Calculated properties

crystal, symmetry, functional, remark, ΔE_mix vs. C2/m Co₃NiSe₈ and C2/m Co₃NiS₈ [meV atom⁻¹]
monoclinic Co₃NiS₆Se₂, C2/m, PET-OMat-S (machine-learned potential), doubtful: it includes the strain energy of another functional's geometry, -0.280